Computed values

When AsC$_2$SbV$_4$ (P$\bar{6}$m2, hexagonal) is calculated with r2SCAN, the Drude plasma energy ħΩ_p is 3.12 eV, the RMS Fermi velocity is 3.43 ×10⁵ m/s, the bulk resistivity × electron mean free path is 18.3 ×10⁻¹⁶ Ω m², the smallest intraband plasma frequency is 2.08 eV, the max. plasma freq. is 3.53 eV and the ρλ product along the best axis is 14.4 ×10⁻¹⁶ Ω m².